Computed values

Crystal & Case & Theory & Remark & Result \\
\hline
uncovered (10-10) surface of hexagonal wurtzite-type ZnO & ordered monolayer of the carboxylic acid C3H6O2 (R-COOH → RCOO* + H*, R = ethyl, H* on a surface anion) & rev-vdW-DF2 & this kind of calculation missed its lab check & optimal packing density among 2.98, 3.98 and 4.47 (lowest energy per molecule) 2.98 molecules/nm² \\
adsorbate-free rutile-type SnO2(110) & ordered monolayer of C6H6O (R-OH → RO* + H*, R = phenyl, H* on a surface anion) & optB88-vdW on rev-vdW-DF2 geometries & this kind of calculation missed its lab check; sensitive to the slab's thickness & optimal packing density among 2.33, 3.11 and 4.66 (lowest energy per molecule) 2.33 molecules/nm² \\
pristine MgO(100) & ordered monolayer of the sulfonic acid C6H6O3S (R-SO3H → RSO3* + H*, R = phenyl, H* on a surface anion) & BEEF-vdW on rev-vdW-DF2 geometries & this kind of calculation missed its lab check & optimal packing density among 3.25, 3.79 and 4.55 (lowest energy per molecule) 3.79 molecules/nm² \\
bare Cu(110) substrate & ordered monolayer of the amine C8H19N (R-NH2 → RNH2*, R = octyl) & BEEF-vdW on rev-vdW-DF2 geometries & this kind of calculation missed its lab check & optimal packing density among 3.72, 4.46 and 5.58 (lowest energy per molecule) 3.72 molecules/nm² \\
bare Ta(110) substrate & ordered monolayer of the phosphonic acid C8H19O3P (R-PO(OH)2 → RPO3H* + ½ H2, R = octyl) & rev-vdW-DF2 & this kind of calculation missed its lab check & optimal packing density among 3.72, 4.35 and 5.21 (lowest energy per molecule) 3.72 molecules/nm² \\
bare Al(111) substrate & ordered monolayer of the amine C4H11N (R-NH2 → RNH2*, R = butyl) & optB88-vdW on rev-vdW-DF2 geometries & this kind of calculation missed its lab check & optimal packing density among 3.63, 4.15 and 4.84 (lowest energy per molecule) 3.63 molecules/nm² \\
pristine TiC(100) & ordered monolayer of the phosphonic acid C12H27O3P (R-PO(OH)2 → RPO3H* + ½ H2, R = dodecyl) & rev-vdW-DF2 & this kind of calculation missed its lab check & optimal packing density among 3.06, 3.57 and 4.29 (lowest energy per molecule) 3.57 molecules/nm² \\
pristine AlN(10-10) & ordered monolayer of the carboxylic acid C13H23F3O2 (R-COOH → RCOO* + H*, R = 12,12,12-trifluorododecyl, H* on a surface anion) & r2SCAN+rVV10 on rev-vdW-DF2 geometries & this kind of calculation missed its lab check & optimal packing density among 2.59, 3.24 and 4.32 (lowest energy per molecule) 3.24 molecules/nm² \\
bare Re(0001) substrate & ordered monolayer of the thiol C18H38S (R-SH → RS* + ½ H2, R = octadecyl) & r2SCAN+rVV10 on rev-vdW-DF2 geometries & this kind of calculation missed its lab check & optimal packing density among 3.81, 4.36 and 5.08 (lowest energy per molecule) 4.36 molecules/nm² \\
bare tetragonal SrTiO3(001), SrO-ended & ordered monolayer of the sulfonic acid C8H18O3S (R-SO3H → RSO3* + H*, R = octyl, H* on a surface anion) & BEEF-vdW on rev-vdW-DF2 geometries & this kind of calculation missed its lab check & optimal packing density among 2.2, 3.3 and 4.95 (lowest energy per molecule) 2.20 molecules/nm² \\
pristine GaN(10-10) & ordered monolayer of the phosphonic acid C12H27O3P (R-PO(OH)2 → RPO3H* + H*, R = dodecyl, H* on a surface anion) & rev-vdW-DF2 & this kind of calculation missed its lab check; at one density or more, protons moved, so the layer isn't quite the equation's product & optimal packing density among 2.43, 3.04 and 4.06 (lowest energy per molecule) 3.04 molecules/nm² \\
bare Ir(111) substrate & ordered monolayer of the amine C4H11N (R-NH2 → RNH2*, R = butyl) & BEEF-vdW on rev-vdW-DF2 geometries & this kind of calculation missed its lab check & optimal packing density among 3.93, 4.49 and 5.24 (lowest energy per molecule) 3.93 molecules/nm² \\
bare monoclinic WO3(001) & ordered monolayer of the phosphonic acid C6H6F9O3P (R-PO(OH)2 → RPO3H* + H*, R = 1H,1H,2H,2H-perfluorohexyl, H* on a surface anion) & rev-vdW-DF2 & this kind of calculation missed its lab check; at one density or more, protons moved, so the layer isn't quite the equation's product & packing density with the lower energy per molecule (1.84 vs. 3.69) 1.84 molecules/nm² \\
adsorbate-free rutile-type TiO2(110) & ordered monolayer of the thiol C12H10S (R-SH → RS* + H*, R = biphenyl-4-yl, H* on a surface anion) & rev-vdW-DF2 & this kind of calculation missed its lab check; sensitive to the slab's thickness; at one density or more, not every molecule is bonded to the surface; at one density or more, protons moved, so the layer isn't quite the equation's product & optimal packing density among 2.61, 3.49 and 5.23 (lowest energy per molecule) 2.61 molecules/nm² \\
hydroxylated monoclinic HfO2 (-111) carrying terminal OH at 2.3 nm⁻² and bridging OH at 2.3 nm⁻² & ordered monolayer of the silanetriol C8H20O3Si (O-H* + R-Si(OH)3 → O-Si(OH)2R* + H2O, R = octyl) & rev-vdW-DF2 & this kind of calculation missed its lab check; the silanes aren't cross-linked; at one density or more, protons moved, so the layer isn't quite the equation's product; at one density or more, includes a rearrangement of the surface & packing density with the lower energy per molecule (2.29 vs. 4.58) 2.29 molecules/nm² \\
bare Au(111) substrate & ordered monolayer of the carboxylic acid C3H6O2 (R-COOH → RCOO* + ½ H2, R = ethyl) & r2SCAN+rVV10 on rev-vdW-DF2 geometries & this kind of calculation missed its lab check; without the herringbone reconstruction & optimal packing density among 3.92, 4.58 and 5.49 (lowest energy per molecule) 5.49 molecules/nm² \\